Calculated properties

copper (Fm-3m, no. 225), Li_Cu at the (111) CTB; r²SCAN (remark: this method missed its lab check); change in fault energy per 1% of sites, estimated for a dilute random solid solution: -0.2 mJ/m²